Computed values

HSE06 gives a near-interface Si dangling-bond defect (three Si–Si back bonds) in the nitrided SiO2/Si(001) stack (z = 1.4 Å into Si, with z = 0 at interface 1) (remark: one site in one model) a total spin magnetisation in charge state 0 of 1 Bohr magnetons, a minimum bond length at the Si atom (Si–Si bond), charge state 0 of 2.326 Å, a net atomic charge on the Si atom from IAO population analysis, charge state 0 of -0.03 e and a Hirshfeld spin on the main spin-bearing atom, Si, q = 0 of 0.58 Bohr magnetons.